DFT results

Formula  Symmetry  Method  Remark  Ratio of bulk modulus to shear modulus  Longitudinal wave velocity [km s⁻¹]  Transverse elastic wave velocity vt [km s⁻¹]  Mean acoustic wave velocity [km s⁻¹]  Debye temperature θD [K]  Lower limit of lattice thermal conductivity [W/m·K]
thallium magnesium fluoride fluoroperovskite  -  r²SCAN  -  1.90  4.42  2.46  2.74  342  0.91
NbAsTe  Immm  r²SCAN  metallic, and in good metals electrons carry most of the heat  1.68  4.73  2.72  3.03  325  0.74
Cu2MgRh4S8  R-3m  r²SCAN  -  2.22  5.79  3.07  3.43  401  1.0
Sr6MgW4O18  P1  r²SCAN+U  -  2.27  4.75  2.50  2.79  342  0.91
Rb2GeF6 (rubidium hexafluorogermanate)  P-3m1  r²SCAN  -  1.96  3.47  1.91  2.13  253  0.65
SrO3  Aea2  r²SCAN  -  3.32  4.82  2.23  2.52  309  0.88
Sc8Ge3Te4Se  R-3m  r²SCAN  metallic, and in good metals electrons carry most of the heat  1.52  5.14  3.04  3.37  352  0.77
NiAuGa  Cmcm  r²SCAN  metallic, and in good metals electrons carry most of the heat  3.29  3.95  1.84  2.07  252  0.71
NbIr2Zn  I4/mmm  r²SCAN  metallic, and in good metals electrons carry most of the heat  2.58  5.11  2.59  2.90  351  0.95
BaAgMgF6  C2/m  r²SCAN  -  2.23  4.30  2.28  2.55  309  0.82
K2TlPaSe4  P2/m  r²SCAN+rVV10  -  1.72  3.13  1.79  1.99  188  0.38
TiSnF6  C2/c  r²SCAN  -  1.02  3.03  1.98  2.17  263  0.65
Fe3Ni  P2/m  r²SCAN  metallic, and in good metals electrons carry most of the heat  2.29  6.03  3.17  3.54  467  1.4
NpMn2Si2  I4/mmm  r²SCAN  metallic, and in good metals electrons carry most of the heat  1.12  4.89  3.12  3.43  398  0.94
ZrNb5  Cmmm  r²SCAN  metallic, and in good metals electrons carry most of the heat  6.17  4.74  1.73  1.96  220  0.64
CrSn(PO4)2  P2_1/m  r²SCAN+U  -  1.19  4.72  2.97  3.27  421  1.1
Pd4Cu3Sb2  C2/m  r²SCAN  metallic, and in good metals electrons carry most of the heat  4.15  4.30  1.84  2.07  249  0.72
PdAu2Ga6  Immm  r²SCAN  metallic, and in good metals electrons carry most of the heat  4.35  3.45  1.45  1.64  185  0.51
CaZr4Ru5  P4/mmm  r²SCAN  metallic, and in good metals electrons carry most of the heat  2.01  5.43  2.97  3.31  377  0.93
Ba5Ga5Sb  P-6m2  r²SCAN  metallic, and in good metals electrons carry most of the heat  1.50  3.34  1.98  2.20  208  0.41
Cr3P  I-4  r²SCAN  metallic, and in good metals electrons carry most of the heat  1.17  6.23  3.93  4.33  549  1.4
CrSnVO6  P4_2nm  r²SCAN+U  -  2.10  8.03  4.33  4.84  657  1.9
Sr4Ca3Au2  C2/m  r²SCAN  metallic, and in good metals electrons carry most of the heat  2.27  2.84  1.50  1.67  146  0.28
Y6Si2BiTe3  C2/m  r²SCAN+rVV10  metallic, and in good metals electrons carry most of the heat  1.55  4.58  2.70  2.99  292  0.60